Simulation summary

## Ca3LaSe4 (Cmmm), on the lattice of Sr3LaSe4
r²SCAN results
calculated band gap: 0.00 eV

## orthorhombic SbTe3 (Cmcm, orthorhombic)
HISS+SOC results
calculated band gap: 0.00 eV

## orthorhombic SPF3 (Pnma, orthorhombic)
B1WC results
calculated band gap: 4.26 eV

## tetragonal magnesium cadmium mercury selenide (MgCd2Hg2Se5) (I-4m2, tetragonal)
MS-PBEl results
calculated band gap: 0.35 eV

## tetragonal beryllium cadmium sulfide (BeCd3S4) (I-42m, tetragonal), uniaxial ε_[110] = +2%, ε_⊥ = 0
r²SCAN results
calculated band gap: 2.04 eV

## Zn3HgS2Se2 (R3m)
DFT-LDA results
calculated band gap: 0.67 eV

## Cu3Se2 (R32), at 8 GPa
OFR2 results
calculated band gap: 0.00 eV

## Ru8Cu (I4/mmm)
MS-B86bl results
calculated band gap: 0.00 eV